Calculated properties

At the PET-MAD-S 1.6 (machine-learned potential) level, Ga3AlPSb3 [Pmm2] shows a θ_D from the mean sound velocity of 292.2 K.